Simulation summary

HSE06 run on a Si vacancy near the interface of HfO2/SiO2 on Si(110), 0.8 Å into the Si from interface 1, the upper (110) face of Si against SiO2, at a site bonded to 1 O + 3 Si (remark: one site in one model; one charge is only metastable; includes a wider rearrangement of the stack; this method missed its lab check) finished: (+2/0) charge transition level above the Si VBM = -0.20 eV, trap depth below the Si conduction band, +2/0 transition = 1.32 eV, trap energy ET − EV for the +2/0 transition, with respect to the a-SiO2 valence band = 3.34 eV, (+2/0) charge transition level below the CBM of amorphous SiO2 = 4.13 eV, trap energy ET − EV for the +2/0 transition, with respect to the a-HfO2 valence band = 2.66 eV, (+2/0) charge transition level below the CBM of amorphous HfO2 = 2.90 eV
TASK run on N_Si–H complex near the SiO2/Si(001) interface (model 3), 0.8 Å into the amorphous SiO2 from interface 1 (remark: one site in one model; one charge is only metastable; the passivant doesn't stay bonded at the defect; its depth differs with its charge; the same calculation in HSE06 missed its lab check) finished: (+2/+1) charge transition level above the Si VBM = -0.11 eV, (+2/0) charge transition level above the Si VBM = -0.95 eV, (+1/0) charge transition level above the Si VBM = -1.79 eV